{"formula": "rhombohedral SrIrZnSn", "sg": "No. 160", "case": "lead atom occupying a tin lattice site (PbSn), 1 in 8", "xc": "DFT (r2SCAN)", "ΔE_sub [eV]": 0.55}
{"formula": "tetragonal IrIn8O8", "sg": "No. 139", "case": "lead atom occupying an indium lattice site (PbIn) (site 2 of 2), 1 in 16", "xc": "hybrid DFT (HSE06)", "remark": "doubtful: it includes the strain energy of another functional's geometry", "ΔE_sub [eV]": -0.14}
{"formula": "rhombohedral WSi4C5", "sg": "No. 160", "case": "niobium atom occupying a tungsten lattice site (NbW), 1 in 4", "xc": "DFT (PBEsol)", "ΔE_sub [eV]": -0.74}
{"formula": "orthorhombic Ti5Ge2Si", "sg": "No. 69", "case": "arsenic atom occupying a silicon lattice site (AsSi), 1 in 4", "xc": "r2SCAN+SOC", "remark": "doubtful: it includes the strain energy of another functional's geometry", "ΔE_sub [eV]": -0.90}
{"formula": "tetragonal Ga2S3", "sg": "No. 109", "case": "germanium atom occupying a gallium lattice site (GeGa), 1 in 16", "xc": "r2SCAN+rVV10", "ΔE_sub [eV]": 2.26}
{"formula": "rhombohedral In2Ga6P7As", "sg": "No. 160", "case": "boron atom occupying a gallium lattice site (BGa) (site 6 of 6), 1 in 18", "xc": "DFT (r2SCAN)", "ΔE_sub [eV]": 1.67}
{"formula": "Pt3Al", "sg": "P4/mbm", "case": "V substituting for Pt (site 1 of 3), 1 in 24", "xc": "DFT (r2SCAN)", "remark": "doubtful: the cell's symmetry or starting geometry may have kept it from a lower structure", "ΔE_sub [eV]": 0.05}
{"formula": "orthorhombic BaP10", "sg": "No. 36", "case": "antimony atom occupying a phosphorus lattice site (SbP) (site 6 of 8), 1 in 60", "xc": "DFT (r2SCAN)", "ΔE_sub [eV]": 0.88}
{"formula": "trigonal Au3In4Sn2", "sg": "No. 156", "case": "antimony atom occupying a tin lattice site (SbSn) (site 1 of 2), 1 in 8", "xc": "DFT (PBEsol)", "remark": "doubtful", "ΔE_sub [eV]": 0.38}
{"formula": "tetragonal InGaS2", "sg": "No. 140", "case": "mercury atom occupying a gallium lattice site (HgGa), 1 in 8", "xc": "PET-OMat-S (machine-learned potential)", "ΔE_sub [eV]": 1.89}
{"formula": "monoclinic ZrTiGe2O8", "sg": "No. 3", "case": "silicon atom occupying a germanium lattice site (SiGe) (site 1 of 2), 1 in 4", "xc": "TM", "remark": "doubtful: it includes the strain energy of another functional's geometry", "ΔE_sub [eV]": -2.89}
{"formula": "B2 CoGa", "sg": "No. 221", "case": "sodium atom occupying a gallium lattice site (NaGa), 1 in 16", "xc": "DFT (PBEsol)", "ΔE_sub [eV]": 2.35}
{"formula": "orthorhombic Sc3InAl2N6", "sg": "No. 47", "case": "silicon atom occupying an aluminum lattice site (SiAl), 1 in 8", "xc": "DFT (r2SCAN)", "ΔE_sub [eV]": 2.27}
{"formula": "gamma-Li3PS4", "case": "nitrogen atom occupying a sulfur lattice site (NS) (site 2 of 3), 1 in 16", "xc": "DFT (PBEsol)", "ΔE_sub [eV]": 2.08}
{"formula": "Pt9ZnIn2", "sg": "P4/mmm", "case": "Ga substituting for In, 1 in 4", "xc": "DFT (r2SCAN)", "ΔE_sub [eV]": -0.01}
{"formula": "rhombohedral PtAgBi6", "sg": "No. 148", "case": "gold atom occupying a silver lattice site (AuAg), 1 in 4", "xc": "r2SCAN+SOC", "ΔE_sub [eV]": -0.45}
{"formula": "Hf3Au2Al", "sg": "Fd-3m", "case": "Cu substituting for Au, 1 in 8", "xc": "vdW-DF-cx", "remark": "doubtful: it includes the strain energy of another functional's geometry", "ΔE_sub [eV]": 0.56}
{"formula": "tetragonal Nb4N5", "sg": "No. 87", "case": "oxygen atom occupying a nitrogen lattice site (ON) (5-fold site), 1 in 20", "xc": "SevenNet-l3i5 (machine-learned potential)", "ΔE_sub [eV]": -1.64}
{"formula": "tetragonal BaPt4B4", "sg": "No. 87", "case": "aluminum atom occupying a boron lattice site (AlB), 1 in 12", "xc": "DFT (PBEsol)", "ΔE_sub [eV]": -0.32}
{"formula": "tetragonal La2CoPd3Ge4", "sg": "No. 99", "case": "strontium atom occupying a lanthanum lattice site (SrLa) (18-fold site), 1 in 8", "xc": "MACE-MPA-0 (machine-learned potential)", "ΔE_sub [eV]": 1.03}
{"formula": "tetragonal Zr3Te2", "sg": "No. 139", "case": "bromine atom occupying a tellurium lattice site (BrTe), 1 in 10", "xc": "HSE06+D3(BJ)", "ΔE_sub [eV]": 0.13}
{"formula": "hexagonal HfB2", "case": "rhodium atom occupying a hafnium lattice site (RhHf), 1 in 8", "xc": "DFT (r2SCAN)", "ΔE_sub [eV]": 4.41}
{"formula": "tetragonal SrTiO3", "case": "rhodium atom occupying a strontium lattice site (RhSr), 1 in 8", "xc": "DFT (r2SCAN)", "ΔE_sub [eV]": 8.77}
{"formula": "2H-InAs", "case": "chromium atom occupying an indium lattice site (CrIn), 1 in 18", "xc": "AM05", "remark": "doubtful: it includes the strain energy of another functional's geometry", "ΔE_sub [eV]": 1.83}